First-principles data

compound, symmetry, system, theory, remark, result, measured
cubic BaSnO3, -, "Fe_Sn defect, x_Fe = 25%", WC, -, net spin moment of the cell 4 μB; largest spin moment on one atom 3.193 μB, -
C40 VSi2, -, "Ti_V defect, x_Ti = 16.7%", DFT-r2SCAN, -, density of states within about 0.4 eV of the Fermi level 0.392 states/eV per atom, -
TiNb2N3, Cmcm, "(010) surface, 22.9 Å film", DFT-PBEsol, -, surface energy 2.42 J/m², -
CsTiI2Cl, "P4/mmm, no. 123", -, RPBE, doubtful: it includes the strain energy of another functional's geometry, formation energy -1.10 eV per atom, -
ordered AlP0.5Sb0.5, "R3m, no. 160", "(11-20) surface plane, 8.2-Å-thick slab", DFT-PBE, -, ionization potential 4.98 eV, -
BeZn2S3, "P3m1, no. 156", "(11-20) surface plane, 5.5-Å-thick slab", HSE06@PBE, -, electron affinity 3.42 eV, -
M'-type YTaO4, -, "neutral H_i defect, 24-site supercell, all Δμ = 0 relative to the elemental phases", RPBE, doubtful: it includes the strain energy of another functional's geometry, formation energy 2.43 eV, -
Zr2HfSnTe8, "P2/m, no. 10", "2D sheet, 2-layer", DFT-PBE, -, density of states within about 0.2 eV of the Fermi level 0.324 states/eV per atom, -
CaCl2, "Fm-3m, no. 225", "neutral V_Ca defect, supercell of 24 atoms, under chlorine-rich conditions", MACE-MPA-0+D3(BJ) (machine-learned potential), -, formation energy 0.81 eV, -
CoPdPtNi, "Pm, no. 6", -, rVV10, -, density of states within about 0.4 eV of the Fermi level 1.298 states/eV per atom; spin polarisation near the Fermi level -53.44 %; largest spin moment on one atom 1.879 μB, -
NbMoS4, "Cm, no. 8", "As_S defect (site 1 of 4), 1-in-24 replacement", r2SCAN+rVV10, -, substitution energy 2.12 eV, -
orthorhombic InS, -, "(001) surface plane, 5.9-Å-thick slab", r2SCAN+D4, -, electron affinity 4.70 eV, -
CuPt-ordered Al0.5Ga0.5As, -, "(11-20) surface plane, 10.2-Å-thick slab", WC, doubtful: it includes the strain energy of another functional's geometry, surface energy 0.77 J/m², -
GeSi9, R3m, "Ga substituting for Ge, 1 in 4", DFT-HSE06, -, calculated gap between filled and empty levels 0.000 eV, -
rocksalt SnSe, "Fm-3m, no. 225", -, SCAN, -, formation energy -0.37 eV per atom, SnSe (Pnma): formation enthalpy = -0.472 eV/atom
Ag2NiSn, P4/nmm, -, SevenNet-0 (machine-learned potential), doubtful: it relaxed to a cell whose proportions differ from the given one's by over 8%, lowest optical phonon at the zone centre (negative if imaginary) 32.72 cm⁻¹, -